We ran HSE06 on r2SCAN geometries on an O atom (bonded to 2 Ga and 1 Zn; 3.56 Å from the defect) at an O vacancy with one H 3.8 Å away (charge -1; as H on metal; the missing O was bonded to 2 Ga and 1 Zn; the metals nearest to the vacant site are Zn at 1.7 Å, Ga at 1.8 Å, Zn at 2.1 Å, Zn at 2.4 Å and Zn at 2.8 Å) in amorphous Ga-Zn oxide (Ga:Zn = 1:2) (remark: such values missed their lab check; a learned potential made the glass; metals trap two of the electrons, and in HSE06 such forms are almost never as stable as charge +1) and found that its ¹⁷O C_Q is 3.80 MHz. When an O vacancy near the interface of Si4O5N2 on Si(001) (0.8 Å into the amorphous Si4O5N2 from interface 1, total charge 0, reaction: among the atoms of Si-Si + HF, a step that breaks F-H and forms Si-F and Si-H) is calculated with HSE (remark: one path at one site in one model; an end point may not be fully relaxed; may include a change elsewhere in the stack; not checked against measurements), the relative energy of the initial state (zero: separated neutral site and HF gas molecule) is 0.48 eV.